Computed values

1. AuO in I41/a: r²SCAN mean Bader charge (Au) 0.86 e, mean Bader charge (O) -0.86 e
2. Ag2Pd(SO4)2 in P-1: r²SCAN mean Bader charge (Ag) 0.80 e, mean Bader charge (Pd) 1.01 e, mean Bader charge (S) 4.02 e, mean Bader charge (O) -1.33 e
3. BaCa(HPO4)2 in P21/c: r²SCAN mean Bader charge (Ba) 1.71 e, mean Bader charge (Ca) 1.68 e, mean Bader charge (H) 0.66 e, mean Bader charge (P) 3.86 e, mean Bader charge (O) -1.55 e
4. TlThSe2Cl in P21/m: r2SCAN+rVV10 mean Bader charge (Tl) 0.65 e, mean Bader charge (Th) 2.31 e, mean Bader charge (Se) -1.13 e, mean Bader charge (Cl) -0.70 e
5. LuOF in P21/c: r²SCAN mean Bader charge (Lu) 2.25 e, mean Bader charge (O) -1.42 e, mean Bader charge (F) -0.83 e
6. ThCr2Si2-type SrPd2Sb2: r²SCAN mean Bader charge (Sr) 1.44 e, mean Bader charge (Pd) -0.56 e, mean Bader charge (Sb) -0.16 e
7. RaY2Si2S8 in Cc: r²SCAN mean Bader charge (Ra) 1.57 e, mean Bader charge (Y) 2.08 e, mean Bader charge (Si) 2.70 e, mean Bader charge (S) -1.39 e
8. Sr3Zn2Sn4 in C2/m: r²SCAN mean Bader charge (Sr) 1.39 e, mean Bader charge (Zn) -0.25 e, mean Bader charge (Sn) -0.92 e